formula & symmetry & case & functional & remark & result \\
\hline
Al₄GeSi₃O₁₄ & P2, No. 3 & without spin polarization & r2SCAN & - & atomic volume 10.7 Å³ per atom \\
Sr2AlO3Br & P21/c & - & r2SCAN & - & K0 53 GPa \\
PbMo6S8 & R-3 & - & r2SCAN & the magnetic order is undecided & maximum local magnetic moment 0.12 μ_B; magnetic polarization J 0.06 T; magnitude of the spin polarization at the Fermi level 11 %; min(E_non-FM) − EFM 1 meV per magnetic atom \\
BaSm2Te4 & Pnma & - & HSE06 & 4f levels left out & calculated direct band gap 1.34 eV \\